{"formula": "Cr1 Fr1 Se2", "sg": "#160", "case": "(11-20) surface, 7.7 Å slab", "xc": "DFT-HSE06", "computed band gap [eV]": 1.0}
{"formula": "Mn4Fe2PtNi3", "sg": "P4mm", "xc": "HISS", "remark": "doubtful: the run may have ended in a false, metastable or unconverged electronic or spin state", "net moment [μB per atom]": 2.1}
{"formula": "Co1 Ir2 Ru1", "sg": "#8", "xc": "PET-OMat-S (machine-learned potential)", "bulk modulus [GPa]": 257}
{"formula": "La3 N1 Zn1", "sg": "#167", "case": "(11-20) surface, 3.5 Å slab", "xc": "DFT-HSE06", "density of states within about 0.2 eV of the Fermi level [states/eV per atom]": 0.549}
{"formula": "La2Rh4AlGe3", "sg": "P-4m2", "xc": "DFT-r2SCAN", "density of states within about 0.4 eV of the Fermi level [states/eV per atom]": 0.606}
{"formula": "Br5 Li3 Tl2", "sg": "#12", "xc": "DD-r2SCANH", "computed widest gap near the Fermi level [eV]": 5.044, "computed gap between filled and empty levels [eV]": 5.044}
{"formula": "ordered InTe0.125S0.25Se0.625", "sg": "#6", "xc": "BEEF-vdW", "computed smallest direct gap [eV]": 0.631}
{"formula": "Ca10N4SeS3", "sg": "P1", "xc": "DFT-HSE06", "energy of mixing from Ca5N2Se2 and Ca5N2S2 in the C2/m structure [meV/atom]": 1.484}